formula	case	theory	remark	lg θeq for molecular adsorption at 250 °C, with no reactions considered
amorphous Al₂O₃ surface with an OH density of 7.2 nm⁻²	bis(tert-butylimido)bis(dimethylamido)molybdenum adsorbed, A = 2.22 nm², P = 10 Pa	transition-state theory on HSE06-D3(BJ)//r²SCAN+rVV10	not checked against measurements; includes a surface proton's move; one patch of a glass that a learned potential made; the slab has a lower form	-4.2
amorphous SiO₂ surface with an OH density of 4.1 nm⁻²	diethyl sulfide adsorbed, A = 1.45 nm², P = 10 Pa	transition-state theory on HSE06-D3(BJ)//r²SCAN+rVV10	not checked against measurements; one patch of a glass that a learned potential made; the slab has a lower form	-2.2
amorphous HfO₂ surface with an OH density of 6.7 nm⁻²	(cyclopentadienyl)tris(dimethylamido)hafnium adsorbed on a full inhibitor layer of HCOOH (bound by HCOOH + OH* → CHO2* + H2O; 6.7 per nm²), less one molecule per cell,, A = 1.19 nm², P = 10 Pa	transition-state theory on rev-vdW-DF2//r²SCAN+rVV10	not checked against measurements; one patch of a glass that a learned potential made; with estimated vibrations	-8.0
a-Si₃N₄ surface bearing 4.3 NH₂ groups and 4.3 NH groups per nm²	triethylaluminium adsorbed, A = 1.16 nm², P = 10 Pa	transition-state theory on HSE06-D3(BJ)//r²SCAN+rVV10	not checked against measurements; one patch of a glass that a learned potential made; the slab has a lower form	0.0
amorphous Ta₂O₅ surface with an OH density of 4.7 nm⁻²	tetrakis(dimethylamido)hafnium adsorbed on a full inhibitor layer of butylphosphonic acid (bound by BuPO3H2 + OH* → PC4H10O3* + H2O; 4.7 per nm²), A = 1.27 nm², P = 10 Pa	transition-state theory on rev-vdW-DF2//r²SCAN+rVV10	not checked against measurements; one patch of a glass that a learned potential made; the slab has a lower form; with estimated vibrations	-10.0
TiN (100), bare	tricarbonyl(trimethylenemethane)ruthenium adsorbed on a full inhibitor layer of benzenethiol (bound by PhSH → C6H5S* + ½ H2; 2.8 per nm²), less one molecule per cell,, A = 1.78 nm², P = 10 Pa	transition-state theory on r²SCAN+rVV10	not checked against measurements; its electronic state is in doubt; with estimated vibrations	-5.1
bare W(110)	methoxo(methyl)bis(methylcyclopentadienyl)hafnium adsorbed, 1.13 nm² cell, gas at 10 Pa	transition-state theory on optB88-vdW//r²SCAN+rVV10	not checked against measurements; crowded by its periodic images; the adsorbed molecule has a nearly broken bond	0.0
clean Mo(110) surface	butylamine adsorbed, A = 1.12 nm², P = 10 Pa	transition-state theory on optB88-vdW//r²SCAN+rVV10	not checked against measurements	0.0
bare Cu(111)	tetrakis(dimethylamido)hafnium adsorbed on a full inhibitor layer of pyridine (bound by pyridine → C5H4N* + ½ H2; 4.7 per nm²), 1.48 nm² cell, gas at 10 Pa	transition-state theory on rev-vdW-DF2//r²SCAN+rVV10	not checked against measurements; with estimated vibrations	-10.8
clean Ru(0001) surface	tetrakis(ethylmethylamido)hafnium adsorbed on a full inhibitor layer of acetylacetone (enol) (bound by Hacac → C5H7O2* + ½ H2; 2.5 per nm²), less one molecule per cell,, A = 1.57 nm², P = 10 Pa	transition-state theory on optB88-vdW//r²SCAN+rVV10	not checked against measurements; with estimated vibrations	-3.4